Computed values

1. O interstitial at the coincidence-site interface between Si-terminated CoSi2(111) and N-terminated WC-type TaN(0001), lowest-energy site, one solute atom per 0.86 nm², 7:12 surface unit cell match, twist angle 10.9°, TaN strain -2.2% and -2.2%: r2SCAN (remark: an idealized interface, with no sites tried inside the TaN; a lower structure may exist; the clean interface may be only metastable) distance between the oxygen solute and its closest silicon neighbor 1.66 Å, V_Voronoi of the O solute 12.2 Å³
2. surface reaction Al(CH3CH(CH2)CH3)3* -> Al(CH3CH(CH2)CH3)2* + CH3CH(CH2)CH3* on Al3Sc(111) terminated by both Al and Sc, precovered with 6.9 Br per nm², surface cell area 2.03 nm²: RPBE//rev-vdW-DF2 saddle-point energy with respect to the gaseous reactant 2.30 eV